a TaIrSi(012) slab (space group Pnma) was studied in r2SCAN+rVV10, where its surface energy equals 2.99 J/m2.
SrMgZr₇O₁₆ (space group P1) was studied in r2SCAN0, where its energy of formation equals -3.66 eV/atom.
Within r²SCAN, Ti₆C₅F (space group C2/m) is found to have a calculated band gap of 0.00 eV.
Within r²SCAN, FeIr₈ (space group I4/mmm) is found to have a mean energy of a set of vacancies of 1.72 eV.
Within r2SCAN+rVV10, Al₂SbAs (space group P4̄m2) is found to have an energy of formation of -0.39 eV/atom.
Within r²SCAN, Y2GaTe (space group Cmcm) is found to have a density of 5.87 g/cm³, an energy above competing phases of 8 meV/atom, a cohesive energy of 4.53 eV/atom and a states at Fermi level of 0.59 per eV per atom.
a Ga₇AsSe₂₀(101̄) slab (space group Cm) was studied in r2SCAN+rVV10, where its surface energy equals 0.15 J/m2.
Within r²SCAN, ScZn₂Ge (space group P4/mmm) is found to have a surface energy of the lowest termination of the easiest face of 0.81 J/m².